DFT results

Cl substituting for Ir at the Σ5 (310)[001] symmetric tilt grain boundary in IrAl with the CsCl structure, substituting for Ir 1.2 Å from the boundary plane, one solute atom per 0.85 nm² by r2SCAN (remark: not checked against measurements; the solute relaxes over 1 Å off that site) -> segregation energy E_seg (zero: solute substituting in bulk IrAl, negative: bound) -2.20 eV